the aqueous cleavage of the Si-C bond of Si(OH)2F-CH3 (a cluster model of a low-k organosilicate) by acid hydrolysis with H3O⁺, 3 further explicit waters, etchant at 1 mol/L, an alternative to the lowest path found, direct path with no adduct / ωB97M-V/SMD//B3LYP-D4 (remark: this method missed its lab check; probably too high, as the hydronium must stay beside the bond) / maximum Gibbs energy rise from the reactants or any minimum to a later transition state at 25 °C: 197.2 kJ mol⁻¹
aqueous Si(OSiH3)(OH)2–F + H2O reaction (Si–F cleavage assisted by HF, cluster model of fluorinated SiO2), 3 further explicit waters, etchant at 1 mol/L, associative path / LC-ωPBE-D3(BJ)/SMD//B3LYP-D4 (remark: this method missed its lab check) / maximum Gibbs energy rise from the reactants or any minimum to a later transition state at 25 °C: 76.5 kJ mol⁻¹ / log₁₀(k_TST/s⁻¹) per bond (25 °C, [etchant] = 1 M): -0.6
Si–O bond cleavage in Si(OH)3-OSiH3 (a cluster model of SiO2) by OH⁻ in aqueous solution, no further explicit waters, etchant at 1 mol/L, associative path / LC-ωPBE-D3(BJ)/SMD//B3LYP-D4 (remark: this method missed its lab check; with so few waters the separated reactants lie too high, so the etchant seems too reactive) / maximum Gibbs energy rise from the reactants or any minimum to a later transition state at 25 °C: 57.8 kJ mol⁻¹ / log₁₀(k_TST/s⁻¹) per bond (25 °C, [etchant] = 1 M): 2.7
Zr-O bond-breaking reaction in wet etching of Zr silicate by aqueous HCl (cluster model Zr(OH)3-OSi(OH)3), 3 further explicit waters, etchant at 1 mol/L, its parts already together, a path on which the metal first binds the new group / ωB97M-V/SMD//B3LYP-D4 (remark: this method missed its lab check; the vibrations don't confirm a saddle; the metal has fewer neighbors than in many solids, so may react far more easily than its film; the metal may hold too few waters; ωB97M-V's barriers on metals are below measured ones; forms with a further bridge, which can be much lower, were left out) / maximum Gibbs energy rise from the reactants or any minimum to a later transition state at 25 °C: 70.4 kJ mol⁻¹ / lg(k/s⁻¹) per bond from Eyring theory at 25 °C and c(preassociated etchant) = 1 mol/L: 0.5
the aqueous cleavage of the Si-O bond of SiF3-OSi(OH)3 (a cluster model of SiO2) by H2SO4, 3 further explicit waters, etchant at 1 mol/L, its parts already together, an alternative to the lowest path found, associative path / PBE0-D3(BJ)/SMD//B3LYP-D4 (remark: this method missed its lab check; rough, as a constrained structure stands in for a saddle) / maximum Gibbs energy rise from the reactants or any minimum to a later transition state at 25 °C: 60.5 kJ mol⁻¹
splitting of the Si–Si linkage of SiH3-SiH3 (a cluster representing silicon) by NH3 dissolved in water, 3 further explicit waters, etchant at 1 mol/L, direct path with no adduct / LC-ωPBE-D3(BJ)/SMD//B3LYP-D4 (remark: this method missed its lab check) / maximum Gibbs energy rise from the reactants or any minimum to a later transition state at 25 °C: 153.4 kJ mol⁻¹ / log₁₀(k_TST/s⁻¹) per bond (25 °C, [etchant] = 1 M): -14.1
the aqueous cleavage of the Si-Si bond of SiF-Si under the dimer of a nine-atom cage cut from Si(100) and capped with H (a cluster model of silicon) by OH⁻, 3 further explicit waters, etchant at 1 mol/L, associative path / ωB97M-V/SMD//B3LYP-D4 (remark: this method missed its lab check) / maximum Gibbs energy rise from the reactants or any minimum to a later transition state at 25 °C: 38.2 kJ mol⁻¹ / log₁₀(k_TST/s⁻¹) per bond (25 °C, [etchant] = 1 M): 6.1 / log_10 of the second-order transition-state theory rate constant per bond in M⁻¹ s⁻¹ (25 °C, dilute limit): 6.1
Si–O bond cleavage in Si(OH)3-OH by F⁻ in aqueous solution, 3 further explicit waters, etchant at 1 mol/L, associative path / PBE0-D3(BJ)/SMD//B3LYP-D4 (remark: this method missed its lab check) / maximum Gibbs energy rise from the reactants or any minimum to a later transition state at 25 °C: 72.2 kJ mol⁻¹ / log₁₀(k_TST/s⁻¹) per bond (25 °C, [etchant] = 1 M): 0.1
aqueous cleavage of the Si-N bond of Si(NH2)2F-NHSiH3 (a cluster model of silicon nitride) by water (helped by NH4⁺), 3 further explicit waters, etchant at 1 mol/L, associative path / r2SCAN-D4/SMD//B3LYP-D4 (remark: this method missed its lab check; ωB97M-V's Si-N barriers are far below those from measured etch rates) / maximum Gibbs energy rise from the reactants or any minimum to a later transition state at 25 °C: 39.5 kJ mol⁻¹ / log₁₀(k_TST/s⁻¹) per bond (25 °C, [etchant] = 1 M): 5.9
Zn-O bond-breaking step in the etching of In, Ga, Zn or Sn oxide (e.g. IGZO or ITO, modeled by the Zn(OH)(H2O)2-OZn(OH)(H2O)2 cluster) by aqueous HF2⁻, 3 further explicit waters, etchant at 1 mol/L, an alternative to the lowest path found, a path on which the metal first binds the new group / ωB97M-V/SMD//B3LYP-D4 (remark: this method missed its lab check; the metal has fewer neighbors than in many solids, so may react far more easily than its film; the metal may hold too few waters; ωB97M-V's barriers on metals are below measured ones; forms with a further bridge, which can be much lower, were left out) / maximum Gibbs energy rise from the reactants or any minimum to a later transition state at 25 °C: 52.0 kJ mol⁻¹
the aqueous cleavage of the Si-O bond of Si(CH3)(OH)2-OSi(OH)3 (a cluster model of a low-k organosilicate) by F⁻, 3 further explicit waters, etchant at 1 mol/L, associative path / ωB97M-V/C-PCM//B3LYP-D4 (remark: this method missed its lab check) / maximum Gibbs energy rise from the reactants or any minimum to a later transition state at 25 °C: 62.1 kJ mol⁻¹ / log₁₀(k_TST/s⁻¹) per bond (25 °C, [etchant] = 1 M): 1.9
Si-O bond scission in Si(CH3)(OH)2-OSiH3 (low-k OSG cluster model) by aqueous HF in the presence of HCl, 3 further explicit waters, etchant at 1 mol/L, its parts already together, associative path / PBE0-D3(BJ)/SMD//B3LYP-D4 (remark: this method missed its lab check) / maximum Gibbs energy rise from the reactants or any minimum to a later transition state at 25 °C: 64.7 kJ mol⁻¹ / lg(k/s⁻¹) per bond from Eyring theory at 25 °C and c(preassociated etchant) = 1 mol/L: 1.5
aqueous-phase reaction in which peroxyacetic acid oxidizes the Ge-Ge bond of the germanium model cluster GeHF2-GeH3, 3 further explicit waters, etchant at 1 mol/L, an alternative to the lowest path found, one-step oxidation / PBE0-D3(BJ)/SMD//B3LYP-D4 (remark: this method missed its lab check; ωB97M-V's barriers for Ge and SiGe are far above those from measured etch rates) / maximum Gibbs energy rise from the reactants or any minimum to a later transition state at 25 °C: 97.3 kJ mol⁻¹
aqueous oxidation of the Si-Si bond of SiH2(OH)-SiH2PH2 (a cluster model of phosphorus-doped silicon) by H2O2, 3 further explicit waters, etchant at 1 mol/L, an alternative to the lowest path found, multistep oxidation / r2SCAN-D4/SMD//B3LYP-D4 (remark: this method missed its lab check) / maximum Gibbs energy rise from the reactants or any minimum to a later transition state at 25 °C: 63.1 kJ mol⁻¹
the aqueous cleavage of the Ga-O bond of [Ga(OH)3-OSi(OH)3]⁻ (a cluster model of a silicate of Ga) by OH⁻, 3 further explicit waters, etchant at 1 mol/L, hydrolysis / PBE0-D3(BJ)/SMD//B3LYP-D4 (remark: this method missed its lab check; continuum solvation is poor at so high a charge; the metal has fewer neighbors than in many solids, so may react far more easily than its film; the metal may hold too few waters; ωB97M-V's barriers on metals are below measured ones; forms with a further bridge, which can be much lower, were left out) / maximum Gibbs energy rise from the reactants or any minimum to a later transition state at 25 °C: 41.0 kJ mol⁻¹ / log₁₀(k_TST/s⁻¹) per bond (25 °C, [etchant] = 1 M): 5.6
Si–O bond cleavage in Si(OSiH3)2(OH)-OSiH3 (a cluster model of SiO2) by OH⁻ in aqueous solution, 3 further explicit waters, etchant at 1 mol/L, associative path / LC-ωPBE-D3(BJ)/SMD//B3LYP-D4 (remark: this method missed its lab check) / maximum Gibbs energy rise from the reactants or any minimum to a later transition state at 25 °C: 73.8 kJ mol⁻¹ / log₁₀(k_TST/s⁻¹) per bond (25 °C, [etchant] = 1 M): -0.1
cleavage of the Si–N bond in the silicon nitride model cluster Si(NH2)3-NH2 by aqueous OH⁻ in the presence of N(CH3)4⁺, 3 further explicit waters, etchant at 1 mol/L, its parts already together, associative path / ωB97M-V/C-PCM//B3LYP-D4 (remark: this method missed its lab check; ωB97M-V's Si-N barriers are far below those from measured etch rates) / maximum Gibbs energy rise from the reactants or any minimum to a later transition state at 25 °C: 62.0 kJ mol⁻¹ / lg(k/s⁻¹) per bond from Eyring theory at 25 °C and c(preassociated etchant) = 1 mol/L: 1.9
NH4⁺-assisted cleavage by F⁻ of the Si–Ge bond in a Si(GeH3)(OH)2-GeH3 cluster representing SiGe in water, 3 further explicit waters, etchant at 1 mol/L, its parts already together, associative path / LC-ωPBE-D3(BJ)/SMD//B3LYP-D4 (remark: this method missed its lab check; ωB97M-V's barriers for Ge and SiGe are far above those from measured etch rates) / maximum Gibbs energy rise from the reactants or any minimum to a later transition state at 25 °C: 53.9 kJ mol⁻¹ / lg(k/s⁻¹) per bond from Eyring theory at 25 °C and c(preassociated etchant) = 1 mol/L: 3.4
aqueous-phase scission of the Si-O linkage by HF with H3O⁺ in the Si(OSiH3)(CH3)2-OSiH3 cluster representing a low-κ organosilicate dielectric, 3 further explicit waters, etchant at 1 mol/L, its parts already together, direct path with no adduct / PBE0-D3(BJ)/SMD//B3LYP-D4 (remark: this method missed its lab check) / maximum Gibbs energy rise from the reactants or any minimum to a later transition state at 25 °C: 84.6 kJ mol⁻¹ / lg(k/s⁻¹) per bond from Eyring theory at 25 °C and c(preassociated etchant) = 1 mol/L: -2.0
Ge–H bond scission by HF(aq) in the Ge(GeH3)2(SiH3)–H cluster model of SiGe, 3 further explicit waters, etchant at 1 mol/L, direct path with no adduct / ωB97M-V/C-PCM//B3LYP-D4 (remark: this method missed its lab check; ωB97M-V's barriers for Ge and SiGe are far above those from measured etch rates) / maximum Gibbs energy rise from the reactants or any minimum to a later transition state at 25 °C: 172.6 kJ mol⁻¹ / log₁₀(k_TST/s⁻¹) per bond (25 °C, [etchant] = 1 M): -17.4
Ge-Si bond oxidation in SiGe (modeled as a GeH(GeH3)(SiH3)-SiH3 cluster) by peracetic acid (PAA) in aqueous solution, 3 further explicit waters, etchant at 1 mol/L, one-step oxidation / ωB97M-V/C-PCM//B3LYP-D4 (remark: this method missed its lab check; ωB97M-V's barriers for Ge and SiGe are far above those from measured etch rates) / maximum Gibbs energy rise from the reactants or any minimum to a later transition state at 25 °C: 130.6 kJ mol⁻¹ / log₁₀(k_TST/s⁻¹) per bond (25 °C, [etchant] = 1 M): -10.1
aqueous cleavage of the Si-O bond of Si((CH2)3NH2)(OH)2-OSiH3 (a cluster model of a low-k film or a silane's monolayer) by F⁻, 3 further explicit waters, etchant at 1 mol/L, associative path / r2SCAN-D4/SMD//B3LYP-D4 (remark: this method missed its lab check) / maximum Gibbs energy rise from the reactants or any minimum to a later transition state at 25 °C: 67.5 kJ mol⁻¹ / log₁₀(k_TST/s⁻¹) per bond (25 °C, [etchant] = 1 M): 1.0
Si–Ge bond cleavage in Si(GeH3)(OH)2-GeH3 (a cluster model of SiGe) by H2F3⁻ in aqueous solution, 3 further explicit waters, etchant at 1 mol/L, associative path / r2SCAN-D4/SMD//B3LYP-D4 (remark: this method missed its lab check; ωB97M-V's barriers for Ge and SiGe are far above those from measured etch rates) / maximum Gibbs energy rise from the reactants or any minimum to a later transition state at 25 °C: 44.3 kJ mol⁻¹ / log₁₀(k_TST/s⁻¹) per bond (25 °C, [etchant] = 1 M): 5.0
aqueous-phase silicon–nitrogen bond hydrolysis assisted by H2SO4 in silicon nitride modeled as the Si(NHSiH3)2F-NHSiH3 cluster, 3 further explicit waters, etchant at 1 mol/L, its parts already together, associative path / LC-ωPBE-D3(BJ)/SMD//B3LYP-D4 (remark: this method missed its lab check; ωB97M-V's Si-N barriers are far below those from measured etch rates) / Gibbs energy of activation at 25 °C taken as the largest increase from the reactants or any preceding minimum on or off the reaction path: 69.4 kJ mol⁻¹ / lg(k/s⁻¹) per bond from Eyring theory at 25 °C and c(preassociated etchant) = 1 mol/L: 0.6